Simulation summary

Within HSE06-D3(BJ)//r2SCAN+rVV10, aniline adsorbed on 4H-SiC(0001) with each outermost Si atom capped by a single OH (0.98 nm² of surface per supercell) (remark: not checked against measurements; on the hexagonally stacked one of this polytype's two terraces) is found to have a ΔE_ads for the molecularly adsorbed state (negative = stable) of -0.64 eV.
the reaction HCOOH* → HCOO* + H* on Ru(0001) was studied in harmonic transition-state theory on rev-vdW-DF2 (remark: this method missed its lab check on barriers), where its log10(k1/s⁻¹), forward step, T = 200 °C equals 11.7, its log10(k1/s⁻¹), forward step, T = 300 °C equals 12.0, its log10(k1/s⁻¹), forward step, T = 400 °C equals 12.2, its log10(k_rev/s⁻¹) at 300 °C, per site at unit coverages equals 2.5 and its log10 of the reaction probability per incident gas molecule at 300 °C equals 0.0.
Within a collision-limit estimate on ωB97M-V//PBE0-D3(BJ), the gas-phase reaction SnHI3 → SnI3 + H (remark: not checked against measurements) is found to have an upper limit of log10 k∞ (k∞ in s⁻¹) at 200 °C of -12.7, an upper limit of log10 k∞ (k∞ in s⁻¹) at 300 °C of -7.5 and an upper limit of log10 k∞ (k∞ in s⁻¹) at 400 °C of -3.9.
Within r2SCAN + Boltzmann transport with a constant mean free path, MgAgSb (magnesium silver antimonide) (F-43m) (r²SCAN geometry) (remark: not checked against measurements; without dispersion, so weakly bound layers or chains may lie too far apart) is found to have a transverse ordinary magnetoresistance Δρ/ρ0 (three-axis mean, B × mean free path = 100 T·nm) of 2.2 %, a transverse ordinary magnetoresistance Δρ/ρ0 (three-axis mean, B × mean free path = 1000 T·nm) of 88 %, a longitudinal Lorentz-force magnetoresistance Δρ/ρ0 (three-axis mean, B × mean free path = 100 T nm) of 1.6 % and a longitudinal Lorentz-force magnetoresistance Δρ/ρ0 (three-axis mean, B × mean free path = 1000 T nm) of 22 %.
Interstitial Re in diamond cubic Si (Fd-3m) (charge -1, spin 1, about Td symmetry, nucleus: Re with 10 Si at 2.46 to 2.71 Å, part of the defect and with the most spin) was studied in HSE06 (remark: transition-metal guests' couplings missed their lab check; sensitive to the k-mesh; the orbital term is left out, and may be large), where its isotropic ¹⁸⁷Re hyperfine coupling a equals -60.9 MHz and its axial ¹⁸⁷Re hyperfine coupling b (A∥ = a + 2b) equals 0.00 MHz.
The phosphorus interstitial (P_i) in TiSi2 (titanium disilicide) (Fddd) (another low site, P takes a site of Si and pushes that atom out, P next to 3 Si and 4 Ti, host Si displaced off the lattice sites, 0.44 Å from the nearest ideal Si site) was studied in RPBE on rescaled r2SCAN geometries (remark: not checked against measurements; a lower, broken-up form of the interstitial isn't counted), where its relative energy (above r2SCAN's most stable site, which has P next to 4 Si and 4 Ti, host Si displaced off the lattice sites; without zero-point energy) equals -0.01 eV.
The reaction O-H* + Si(nPr)(OMe)3 → O-Si(OMe)3* + C3H8 (first ligand exchange) on amorphous SiO2 with 4.1 OH per nm² (1.45 nm² cell) was studied in r2SCAN+rVV10 (remark: this method missed its lab check on barriers; one patch of a glass that a learned potential made), where its forward reaction barrier from the adsorbed state equals 2.11 eV, its ETS relative to separated reactants equals 0.70 eV, its Eb,rev referenced to the adsorbed products equals 3.20 eV and its energetic span of the reaction path, desorption included (largest rise from any state to a later one) equals 2.11 eV.
gaseous RhF(OH) (name: fluoro(hydroxo)rhodium) was studied in ωB97X-D3(BJ), where its Hirshfeld charge on Rh equals 0.55 e, its Hirshfeld charge on F equals -0.34 e, its q_Hirshfeld(OH) equals -0.22 e, its Hirshfeld ρs(Rh) equals 2.44, its Hirshfeld ρs(F) equals 0.22 and its unpaired spin population on the hydroxyl ligand from Hirshfeld analysis equals 0.34.
Within transition-state theory on optB88-vdW//r2SCAN+rVV10 (no better than guessing on published processes), the initial uptake of bis(acetylacetonato)dicarbonylruthenium with no inhibitor on bare TiSi2(001) (C54 phase) vs OH-terminated amorphous SiO2 (4.1 groups/nm²) (precursor partial pressure 10 Pa) (remark: r2SCAN+rVV10 missed its lab check on sticking probabilities; first steps on ideal surfaces, not a film's selectivity; one patch of a glass that a learned potential made; the slab has a lower form; this approach missed its lab check on selectivity; uptake on SiO2 is rough; uptake on TiSi2(001) may be too high) is found to have a log10 of the uptake rate on TiSi2(001) over that on SiO2 at 250 °C of 9.8 and a log10 of the uptake rate on TiSi2(001) over that on SiO2 at 350 °C of 8.8.
Within HSE06 ΔSCF, an Al atom (bonded to 4 O at 1.74 to 1.82 Å; 4.7 Å from the defect's centre; 1.9 Å into the amorphous Al2O3 from the interface) at interstitial H (charge +1; 1.9 Å into the amorphous SiO2 from the interface) in a stack of amorphous Al2O3 on an amorphous SiO2 substrate (remark: atoms' shifts narrowly missed their lab check; one small model of the interface; the frozen core made Al's shifts 12% off in test molecules) is found to have a ΔEB(Al 2p) referenced to the average line position inside the a-Al2O3 layer without the defect of 0.69 eV.
Within HSE06 on r2SCAN geometries, an O atom (bonded to 2 In, 1 Ga and 1 Zn; 3.75 Å from the defect) at an O vacancy (charge +2; the missing O was bonded to 3 In and 1 Ga; nearest metals Ga at 2.2 Å, In at 2.2 Å, In at 2.3 Å, In at 2.6 Å and Ga at 3.4 Å) in amorphous InGaZnO4 (remark: such values missed their lab check; a learned potential made the glass) is found to have a ¹⁷O quadrupolar coupling constant C_Q of 3.74 MHz.
gaseous HfF4(CO)⁻ (doublet, anion of: carbonyltetrafluorohafnium) was studied in ωB97X-D3(BJ), where its energy of zero-point vibrations equals 0.379 eV, its lowest vibrational frequency in the harmonic approximation equals 40 cm^-1 and its highest harmonic vibrational frequency equals 1964 cm^-1.